Simulation summary

compound  symmetry  method  work function φ [eV]
Pd2ErGe(210) surface  Pnma  r2SCAN meta-GGA  3.94